Calculated properties

The reaction SiMe3(NEt2) → SiMe3* + NEt2* (SiMe3(NEt2) = (diethylamino)trimethylsilane) on clean (110) surface of molybdenum (1.12 nm² surface unit cell) was studied in r²SCAN+rVV10 (remark: not checked against measurements), where its final-state energy with products adsorbed, relative to reactants at infinite separation equals -2.57 eV.
Within HSE06-D3(BJ)//r²SCAN+rVV10, the reaction AsCl3(g) → AsCl2* + Cl* (dissociative adsorption) at the two atoms of one dimer (bare Si and bare Si) on otherwise Cl-terminated Si(001)-(2×1) (surface cell area 2.36 nm²) (remark: not checked against measurements) is found to have a ΔE_rxn from the separated reactants to the product of -3.00 eV.
Within rev-vdW-DF2//r²SCAN+rVV10, the etch step (*Ge)(*GeH)2GeH + HCl(g) → (*Ge)(*GeH)2GeCl + H2(g) (HCl replacing H) on H-terminated Ge(110) (one H per surface Ge atom) (1.36 nm² supercell) (remark: not checked against measurements; a state may be no true minimum) is found to have a ΔE_rxn from isolated reactants to adsorbed products (before desorption) of -0.81 eV and a desorption energy of the gas-phase product of 0.04 eV.
The reaction PhSH → S* + C6H5* + H* (in which further bonds part too; PhSH = benzenethiol) on clean (110) surface of tungsten (1.13 nm² surface unit cell) was studied in r²SCAN+rVV10 (remark: not checked against measurements; other bonds change too), where its final-state energy with products adsorbed, relative to reactants at infinite separation equals -6.90 eV.
Within ωB97M-V//r²SCAN+rVV10, the reaction O-H* + Ru(EtCp)2 → O-Ru(EtCp)* + EtCpH (Ru(EtCp)2 = bis(ethylcyclopentadienyl)ruthenium) at a full inhibitor layer of butanethiol (bound by BuSH + OH* → C4H9S* + H2O; 3.0 per nm²), less one molecule per cell, on hydroxylated m-ZrO2(-111) with 4.5 bridging OH/nm² (1.33 nm² surface unit cell) (remark: not checked against measurements; other bonds change too) is found to have a final-state energy with products adsorbed, relative to reactants at infinite separation of 1.57 eV and an overall reaction energy, separated reactants to separated products of 1.18 eV.
Within optB88-vdW//rev-vdW-DF2, the reaction CH3CH2CH3* → CH3CHCH3* + H* on Mo/Si-terminated tetragonal MoSi2(110) (remark: not checked against measurements) is found to have a ΔE_r (each adsorbed species calculated separately) of 0.43 eV.
Within HSE06-D3(BJ)//r²SCAN+rVV10, the reaction Ru(dmbd)(CO)2* + H2 → RuH(CO)2(dmbd·H)* on Ru(dmbd)(CO)2* on a-Al2O3 (7.2 OH per nm²), formed via Ru(dmbd)(CO)3 → Ru(dmbd)(CO)2* + CO (1.11 nm² surface unit cell) (remark: not checked against measurements; one patch of a glass that a learned potential made; the slab has a lower form) is found to have a final-state energy with products adsorbed, relative to reactants at infinite separation of -0.35 eV.
Within ωB97M-V//r²SCAN+rVV10, the reaction O-[C8H11O2Si]* + Ru(EtCp)2 → O-Ru(EtCp)* + [C8H11O2Si]EtCp (Ru(EtCp)2 = bis(ethylcyclopentadienyl)ruthenium) at a full inhibitor layer of trimethoxy(phenyl)silane (bound by SiPh(OMe)3 + H* → SiC8H11O2* + CH4O; 2.1 per nm²) on amorphous SiO2 with 4.1 OH per 100 Å² of surface (1.45 nm² surface unit cell) (remark: not checked against measurements; one patch of a glass that a learned potential made; the separated products may be too high; the slab has a lower form) is found to have an overall reaction energy, separated reactants to separated products of 3.78 eV.